Our DFT code (r2SCAN) run on WS2 doped to 10^20.51 cm⁻³ with niobium and grown at 1100 °C with the anion chemical potential a fraction 0.7 of the way from the anion-poor to the anion-rich limit (remark: an upper limit) finished: base-10 logarithm of the compensating charge per cubic centimeter = 12
VASP (PBEsol with hybrid band edges) run on WSe2 doped to 10^18 cm⁻³ with tantalum and grown at 600 °C with the anion chemical potential a fraction 0.1 of the way from the anion-poor to the anion-rich limit (remark: an upper limit) finished: base-10 logarithm of the compensating charge per cubic centimeter = 12
VASP (PBEsol) run on GaAs grown at 400 °C and anion share 0 with Mg and O doping concentrations of 10^17 and 10^15 cm⁻³ (remark: an upper limit) finished: base-10 logarithm of the compensating charge per cubic centimeter = 12, decimal logarithm of the solubility in atoms per cubic centimetre = 10.00
VASP (PBEsol with hybrid band edges) run on BP doped to 10^17.3 cm⁻³ with beryllium and grown at 850 °C with the anion chemical potential a fraction 0.6 of the way from the anion-poor to the anion-rich limit (remark: an upper limit) finished: base-10 logarithm of the compensating charge per cubic centimeter = 12
Our DFT code (r2SCAN) run on MoSe2, doped with 10^20.67 cm⁻³ Nb, grown at 1100 °C with anion share 0.7 (remark: an upper limit) finished: base-10 logarithm of the compensating charge per cubic centimeter = 12
VASP (PBEsol) run on GaP, doped with 10^17.45 cm⁻³ Zn, grown at 550 °C with anion share 0.45 and 10^−1 bar of hydrogen, annealed at 550 °C (remark: an upper limit) finished: base-10 logarithm of the compensating charge per cubic centimeter = 12
VASP (PBEsol) run on 1700 °C-grown diamond (C) Be-doped to 10^19.05 cm⁻³ (remark: an upper limit) finished: base-10 logarithm of the compensating charge per cubic centimeter = 12
Our DFT code (r2SCAN) run on silicon-doped BAs containing 25 mol% BP, with a dopant concentration of 10^17.44 cm⁻³, grown at 900 °C and anion share 0 (remark: an upper limit) finished: base-10 logarithm of the compensating charge per cubic centimeter = 12
HSE (33% exact exchange) defect energies with mass action run on CuGaSe2:Li (N_Li = 10^19 cm⁻³, T_growth = 700 °C, anion share = 1, Cu share = 1) finished: base-10 logarithm of the compensating charge per cubic centimeter = 16.53, thermodynamic supersaturation = -0.466 eV
Our DFT code (r2SCAN) run on GaAs, doped with 10^19 cm⁻³ Be, grown at 600 °C with anion share 0.5 (remark: an upper limit) finished: base-10 logarithm of the compensating charge per cubic centimeter = 12
Our DFT code (r2SCAN) run on InP doped to 10^17.1 cm⁻³ with zinc and grown at 800 °C with the anion chemical potential a fraction 0.55 of the way from the anion-poor to the anion-rich limit (remark: an upper limit) finished: base-10 logarithm of the compensating charge per cubic centimeter = 12
VASP (PBEsol with hybrid band edges) run on SnS, doped with 10^18.75 cm⁻³ Tl, grown at 400 °C with anion share 1 (remark: an upper limit) finished: base-10 logarithm of the compensating charge per cubic centimeter = 12
Our DFT code (r2SCAN) run on Si, doped with 10^19.43 cm⁻³ Ga, grown at 1100 °C (remark: an upper limit) finished: base-10 logarithm of the compensating charge per cubic centimeter = 12
HSE (33% exact exchange) defect energies in mass action run on GaAs with 40% GaSb, doped with 10^18.85 cm⁻³ Be, grown at 500 °C with anion share 0.5 (remark: an upper limit) finished: base-10 logarithm of the compensating charge per cubic centimeter = 12
Our DFT code (r2SCAN) run on crystal of CuGaO2 with magnesium doping of 10^15.8 per cm³, thermally annealed at 775 °C following 1100 °C growth at anion share 1 and copper share 1 under hydrogen at 10^−2 bar (remark: hydrogen from H2 or its compound with the anion, whichever gives it the lower chemical potential) finished: base-10 logarithm of the compensating charge per cubic centimeter = 16.17
Our DFT code (r2SCAN) run on zinc-doped AlSb containing 50 mol% GaSb, with a dopant concentration of 10^17.6 cm⁻³, grown at 500 °C and anion share 0.27 (remark: an upper limit) finished: base-10 logarithm of the compensating charge per cubic centimeter = 12